First-principles data

- Au₅Bi₄Cu, (110)-cut slab, thickness ≈ 12 Å, P substituted for the outermost Bi: DFT (PBEsol) electron work function 4.71 eV
- CaGeIr₂Ti (I-4m2), (100) slab, 4.0 Å thick film: DFT (PBEsol) electron work function 3.58 eV
- InPt₅ (Cmmm), (010) slab, 17.9 Å thick film: optB88-vdW electron work function 5.78 eV
- Al₆Au₂Pd (Immm), (001) slab, 12.6 Å thick film: DFT (PBEsol) electron work function 4.58 eV
- BiSe₅Y₆ (C2/m), (010) slab, 6.1 Å thick film: r2SCAN+SOC electron work function 2.70 eV
- BaLa₂Zn₃ (P4/mmm), (101) slab, 14.3 Å thick film: HISS electron work function 2.70 eV
- Mo₄Nb₅ (I4/mmm), (100) slab, 14.4 Å thick film: HSE06 hybrid DFT electron work function 3.82 eV
- Ca₄InZn₃ (I4/mmm), (100) slab, 7.8 Å thick film: HSE06 hybrid DFT electron work function 3.28 eV
- Ni2AuCu (I-4m2), (100) surface, 5.5 Å film: r2SCAN meta-GGA (remark: doubtful) electron work function 4.88 eV
- SZr (P4/nmm), (100) slab, 12.5 Å thick film: r2SCAN+SOC electron work function 3.21 eV
- ErAu4 (I4/m), (110) surface, 9.4 Å film: r2SCAN meta-GGA electron work function 4.81 eV
- FeNZr₃ (Cmcm), (110) slab, 6.2 Å thick film: r2SCAN meta-GGA electron work function 2.91 eV
- Au₂Ti (I4/mmm), (101) slab, 12.7 Å thick film: DFT (PBEsol) electron work function 5.06 eV
- Mo₂Ti (I4/mmm), (110) slab, 11.0 Å thick film: DFT-LDA electron work function 4.75 eV
- L10 IrNb, (101) slab, 4.6 Å thick film: r2SCAN+SOC (remark: doubtful: the cells may differ in a second way, such as a distortion that only some of them made, so their differences needn't come from the stated change) electron work function 4.31 eV
- CS₂Ta₂, vanadium-on-Ta substitution in a sheet, 1/14 substitution: HSE06 hybrid DFT (remark: doubtful) electron work function 5.56 eV